hexagonal SrTa4O11 (space group P6322); r2SCAN shifted to the HSE06 gap; onset of direct absorption at 1 per μm 5.22 eV; calculated onset above band gap 0.12 eV; onset of direct absorption at 10 per μm 5.35 eV; direct absorption at 589 nm 0.00 per μm; efficiency of an ideal solar cell 0.5 μm thick by direct absorption 0.0 %
orthorhombic SrB4O7 (space group Pmn21); r2SCAN shifted to the HSE06 gap; onset of direct absorption at 1 per μm 9.63 eV; calculated onset above band gap 0.41 eV; onset of direct absorption at 10 per μm 9.79 eV; direct absorption at 589 nm 0.00 per μm; efficiency of an ideal solar cell 0.5 μm thick by direct absorption 0.0 %
monoclinic GdSbBr6 (space group C2); r2SCAN+rVV10 shifted to the HSE06 gap; onset of direct absorption at 1 per μm 3.94 eV; calculated onset above band gap 0.20 eV; onset of direct absorption at 10 per μm 4.53 eV; direct absorption at 589 nm 0.00 per μm; efficiency of an ideal solar cell 0.5 μm thick by direct absorption 0.1 %
K2MnTe2 (space group Ibam); r2SCAN+rVV10 shifted to the HSE06 gap; onset of direct absorption at 1 per μm 3.43 eV; calculated onset above band gap 0.12 eV; onset of direct absorption at 10 per μm 3.51 eV; direct absorption at 589 nm 0.00 per μm; efficiency of an ideal solar cell 0.5 μm thick by direct absorption 1.5 %
C18H16CoN14O2 (space group P-1); r2SCAN+rVV10 shifted to the HSE06 gap; onset of direct absorption at 1 per μm 4.77 eV; calculated onset above band gap 0.92 eV; onset of direct absorption at 10 per μm 5.14 eV; direct absorption at 589 nm 0.00 per μm; efficiency of an ideal solar cell 0.5 μm thick by direct absorption 0.0 %
6H-perovskite Ba3CoSb2O9; r2SCAN+U shifted to the HSE06 gap; onset of direct absorption at 1 per μm 4.48 eV; calculated onset above band gap 0.90 eV; onset of direct absorption at 10 per μm 5.08 eV; direct absorption at 589 nm 0.00 per μm; efficiency of an ideal solar cell 0.5 μm thick by direct absorption 0.0 %
monoclinic Na2Ni2B12O21 (space group C2/c); r2SCAN+U shifted to the HSE06 gap; onset of direct absorption at 1 per μm 5.50 eV; calculated onset above band gap 0.06 eV; onset of direct absorption at 10 per μm 7.95 eV; direct absorption at 589 nm 0.00 per μm; efficiency of an ideal solar cell 0.5 μm thick by direct absorption 0.0 %
trigonal RbTlCr2O8 (space group P-3); r2SCAN shifted to the HSE06 gap; onset of direct absorption at 1 per μm 3.59 eV; calculated onset above band gap 0.13 eV; onset of direct absorption at 10 per μm 3.72 eV; direct absorption at 589 nm 0.00 per μm; efficiency of an ideal solar cell 0.5 μm thick by direct absorption 0.9 %
triclinic CaBiO(PO4) (space group P-1); r2SCAN shifted to the HSE06 gap with spin–orbit coupling; onset of direct absorption at 1 per μm 4.55 eV; calculated onset above band gap 0.10 eV; onset of direct absorption at 10 per μm 4.99 eV; direct absorption at 589 nm 0.00 per μm; efficiency of an ideal solar cell 0.5 μm thick by direct absorption 0.0 %
Sr4MgSi2N6 (space group Fddd); r2SCAN shifted to the HSE06 gap; onset of direct absorption at 1 per μm 3.63 eV; calculated onset above band gap 0.56 eV; onset of direct absorption at 10 per μm 4.08 eV; direct absorption at 589 nm 0.00 per μm; efficiency of an ideal solar cell 0.5 μm thick by direct absorption 0.7 %
monoclinic LiErIn2Cl6 (space group P21/c); r2SCAN+rVV10 shifted to the HSE06 gap (remark: 4f levels left out); onset of direct absorption at 1 per μm 4.34 eV; calculated onset above band gap 0.07 eV; onset of direct absorption at 10 per μm 4.60 eV; direct absorption at 589 nm 0.00 per μm; efficiency of an ideal solar cell 0.5 μm thick by direct absorption 0.0 %
orthorhombic TlFeF3 (space group Cmmm); r2SCAN+U shifted to the HSE06 gap; onset of direct absorption at 1 per μm 5.02 eV; calculated onset above band gap 1.97 eV; onset of direct absorption at 10 per μm 5.30 eV; direct absorption at 589 nm 0.00 per μm; efficiency of an ideal solar cell 0.5 μm thick by direct absorption 0.1 %
monoclinic K4In2Si8O21 (space group P21/c); r2SCAN shifted to the HSE06 gap; onset of direct absorption at 1 per μm 6.30 eV; calculated onset above band gap 0.56 eV; onset of direct absorption at 10 per μm 7.08 eV; direct absorption at 589 nm 0.00 per μm; efficiency of an ideal solar cell 0.5 μm thick by direct absorption 0.0 %
triclinic C4H6N4O7 (space group P-1); r2SCAN+rVV10 shifted to the HSE06 gap; onset of direct absorption at 1 per μm 3.49 eV; calculated onset above band gap 0.03 eV; onset of direct absorption at 10 per μm 4.85 eV; direct absorption at 589 nm 0.00 per μm; efficiency of an ideal solar cell 0.5 μm thick by direct absorption 1.0 %
trigonal K3Pb2PaO6 (space group P-3m1); r2SCAN shifted to the HSE06 gap; onset of direct absorption at 1 per μm 4.02 eV; calculated onset above band gap 0.27 eV; onset of direct absorption at 10 per μm 4.03 eV; direct absorption at 589 nm 0.00 per μm; efficiency of an ideal solar cell 0.5 μm thick by direct absorption 0.0 %
triclinic CrV2O6 (space group P-1); r2SCAN+U shifted to the HSE06 gap; onset of direct absorption at 1 per μm 2.84 eV; calculated onset above band gap 0.08 eV; onset of direct absorption at 10 per μm 2.97 eV; direct absorption at 589 nm 0.00 per μm; efficiency of an ideal solar cell 0.5 μm thick by direct absorption 6.3 %
rhombohedral La3DyO6 (space group R-3); r2SCAN shifted to the HSE06 gap (remark: 4f levels left out); onset of direct absorption at 1 per μm 5.66 eV; calculated onset above band gap 0.32 eV; onset of direct absorption at 10 per μm 6.17 eV; direct absorption at 589 nm 0.00 per μm; efficiency of an ideal solar cell 0.5 μm thick by direct absorption 0.0 %
monoclinic Sr3AlN3 (space group P21/c); r2SCAN shifted to the HSE06 gap; onset of direct absorption at 1 per μm 3.20 eV; calculated onset above band gap 0.35 eV; onset of direct absorption at 10 per μm 3.48 eV; direct absorption at 589 nm 0.00 per μm; efficiency of an ideal solar cell 0.5 μm thick by direct absorption 2.5 %
monoclinic C6H16Cl4N4Pt (space group P21/c); r2SCAN+rVV10 shifted to the HSE06 gap; onset of direct absorption at 1 per μm 3.78 eV; calculated onset above band gap 0.64 eV; onset of direct absorption at 10 per μm 4.56 eV; direct absorption at 589 nm 0.00 per μm; efficiency of an ideal solar cell 0.5 μm thick by direct absorption 0.9 %
K3TlBr4 (space group I4/mmm); r2SCAN shifted to the HSE06 gap with spin–orbit coupling; onset of direct absorption at 1 per μm 3.39 eV; calculated onset above band gap 0.00 eV; onset of direct absorption at 10 per μm 4.20 eV; direct absorption at 589 nm 0.00 per μm; efficiency of an ideal solar cell 0.5 μm thick by direct absorption 1.8 %
orthorhombic Y3FeO6 (space group Cmc21); r2SCAN+U shifted to the HSE06 gap; onset of direct absorption at 1 per μm 4.76 eV; calculated onset above band gap 0.43 eV; onset of direct absorption at 10 per μm 4.98 eV; direct absorption at 589 nm 0.00 per μm; efficiency of an ideal solar cell 0.5 μm thick by direct absorption 0.0 %
trigonal Sr3CoTa2O9 (space group P-3m1); r2SCAN+U shifted to the HSE06 gap; onset of direct absorption at 1 per μm 3.99 eV; calculated onset above band gap 0.58 eV; onset of direct absorption at 10 per μm 5.18 eV; direct absorption at 589 nm 0.00 per μm; efficiency of an ideal solar cell 0.5 μm thick by direct absorption 0.1 %
rhombohedral K3PtIn3O8 (space group R-3m); r2SCAN shifted to the HSE06 gap; onset of direct absorption at 1 per μm 4.14 eV; calculated onset above band gap 0.51 eV; onset of direct absorption at 10 per μm 4.95 eV; direct absorption at 589 nm 0.00 per μm; efficiency of an ideal solar cell 0.5 μm thick by direct absorption 0.1 %
monoclinic NaUSiO5 (space group C2/c); r2SCAN+U shifted to the HSE06 gap; onset of direct absorption at 1 per μm 5.12 eV; calculated onset above band gap 1.14 eV; onset of direct absorption at 10 per μm 5.35 eV; direct absorption at 589 nm 0.00 per μm; efficiency of an ideal solar cell 0.5 μm thick by direct absorption 0.0 %
triclinic C10H12Cl4MnN2 (space group P-1); r2SCAN+rVV10 shifted to the HSE06 gap; onset of direct absorption at 1 per μm 3.71 eV; calculated onset above band gap 0.10 eV; onset of direct absorption at 10 per μm 5.29 eV; direct absorption at 589 nm 0.00 per μm; efficiency of an ideal solar cell 0.5 μm thick by direct absorption 0.5 %
tetragonal Cs4TlI5 (space group I4); r2SCAN+rVV10 shifted to the HSE06 gap; onset of direct absorption at 1 per μm 4.30 eV; calculated onset above band gap 0.01 eV; onset of direct absorption at 10 per μm 4.30 eV; direct absorption at 589 nm 0.00 per μm; efficiency of an ideal solar cell 0.5 μm thick by direct absorption 0.0 %
hexagonal YGaO3 (space group P63cm); r2SCAN shifted to the HSE06 gap; onset of direct absorption at 1 per μm 4.98 eV; calculated onset above band gap 0.24 eV; onset of direct absorption at 10 per μm 5.60 eV; direct absorption at 589 nm 0.00 per μm; efficiency of an ideal solar cell 0.5 μm thick by direct absorption 0.0 %
trigonal Cs3AmSb2O6 (space group P-3m1); r2SCAN shifted to the HSE06 gap; onset of direct absorption at 1 per μm 3.08 eV; calculated onset above band gap 0.16 eV; onset of direct absorption at 10 per μm 3.11 eV; direct absorption at 589 nm 0.00 per μm; efficiency of an ideal solar cell 0.5 μm thick by direct absorption 1.6 %
C4H14Cl2N2OV (space group C2/c); r2SCAN+rVV10 shifted to the HSE06 gap; onset of direct absorption at 1 per μm 6.61 eV; calculated onset above band gap 2.32 eV; onset of direct absorption at 10 per μm 6.86 eV; direct absorption at 589 nm 0.00 per μm; efficiency of an ideal solar cell 0.5 μm thick by direct absorption 0.0 %
orthorhombic CuGaF5 (space group Immm); r2SCAN shifted to the HSE06 gap; onset of direct absorption at 1 per μm 4.81 eV; calculated onset above band gap 0.09 eV; onset of direct absorption at 10 per μm 6.10 eV; direct absorption at 589 nm 0.00 per μm; efficiency of an ideal solar cell 0.5 μm thick by direct absorption 0.0 %
LiYAs2O7 (space group C2); r2SCAN shifted to the HSE06 gap; onset of direct absorption at 1 per μm 5.98 eV; calculated onset above band gap 0.16 eV; onset of direct absorption at 10 per μm 6.85 eV; direct absorption at 589 nm 0.00 per μm; efficiency of an ideal solar cell 0.5 μm thick by direct absorption 0.0 %
K2MnGeCl6 (space group P-1); r2SCAN+U+rVV10 shifted to the HSE06 gap; onset of direct absorption at 1 per μm 3.96 eV; calculated onset above band gap 0.21 eV; onset of direct absorption at 10 per μm 4.29 eV; direct absorption at 589 nm 0.00 per μm; efficiency of an ideal solar cell 0.5 μm thick by direct absorption 0.1 %